At the r2SCAN meta-GGA level, Bi2Ti4O11 (C2/m) (+1% uniaxial strain along [010]) (remark: without LO-TO splitting) shows a highest zone-center phonon frequency of 897 cm-1.
According to HISS, trigonal CdIr2Sn2 (P-3m1, #164) (biaxial ε∥ = +3%, (0001) plane) (remark: without LO-TO splitting) has a highest zone-center phonon frequency of 218 cm-1.
According to PET-OMat-S (machine-learned potential), LaCo2In2B (P4/mmm) (remark: without LO-TO splitting) has a highest zone-center phonon frequency of 415 cm-1.
According to r2SCAN meta-GGA, cubic Cu7Si (Fm-3m, #225) (remark: without LO-TO splitting) has a highest zone-center phonon frequency of 286 cm-1.
At the HSE06 hybrid DFT level, monoclinic Sr2Ca2Mg2AsP3 (Cm, #8) (shear strain of +1.5% between the [001] and [010] directions) (remark: without LO-TO splitting) shows a highest zone-center phonon frequency of 344 cm-1.
At the DFT (PBEsol) level, orthorhombic Y2Ru2Zn (Immm, #71) (shear strain of +1.2% between the [010] and [100] directions) (remark: without LO-TO splitting) shows a highest zone-center phonon frequency of 223 cm-1.
According to r2SCAN meta-GGA, tetragonal VMnAl (I4mm, #107) (remark: without LO-TO splitting) has a highest zone-center phonon frequency of 422 cm-1.
At the HSE06 hybrid DFT level, orthorhombic BaSrCdAs2 (Cmc2_1, #36) (-3% biaxial strain in (001), no Poisson relaxation) (remark: without LO-TO splitting) shows a highest zone-center phonon frequency of 198 cm-1.
At the r2SCAN+rVV10 level, AlBN2 (Pm) (+2.4% biaxial strain in the (100) plane) (remark: without LO-TO splitting) shows a highest zone-center phonon frequency of 1430 cm-1.
At the HSE06 hybrid DFT level, rhombohedral MnHfCl6 (R-3, #148) (remark: without LO-TO splitting) shows a highest zone-center phonon frequency of 344 cm-1.
According to PET-OMat-S (machine-learned potential), rhombohedral SnSi13 (R3m, #160) (remark: without LO-TO splitting) has a highest zone-center phonon frequency of 500 cm-1.
At the DFT (PBEsol) level, CsNa2YCl6 (R3) (remark: without LO-TO splitting) shows a highest zone-center phonon frequency of 265 cm-1.